DFT results

r2SCAN with HSE06 band edges gives aluminum replacing zirconium (Al_Zr) in ordered Zr₀.₇₅Ti₀.₂₅O₂ (space group I-42m, tetragonal) (Wyckoff 4d, x = 0, y = 0.5, z = 0.25, most favourable chemical potentials for this defect) (remark: further charges may be stable) an energy of defect formation with the Fermi level at the gap centre of 0.37 eV. r2SCAN+rVV10 with HSE06 band edges gives a vacancy on the selenium sublattice (V_Se) in Bi₂Se₂S (space group R3m, rhombohedral) (on the 3a site, fractional coordinates 0, 0, 0.39) (remark: further charges may be stable) a PL band width W(300 K) for hole capture by the 0 state of 0.32 eV. r2SCAN meta-GGA gives the zirconium–potassium complex (Zr_Si–Kᵢ) in low quartz (silicon dioxide) (remark: the host may rearrange around Zr_Si–K_i(-1); Zr_Si–K_i(-1) may not be converged) a trap level Et − Ev (1-/1+) of 5.60 eV. RPA+ on r2SCAN's orbitals predicts that Fe migration by the interstitial mechanism in InGaZnO4 (ordered crystalline, charge +2, unpaired electrons: 4) (remark: this method missed its lab check) has an activation energy for migration along [0 1 0] of 0.38 eV.